ordered In1.5Ga0.5O3 (R3), under biaxial strain of +1.5% in the (0001) plane / PBEsol / theoretical band gap: 1.2 eV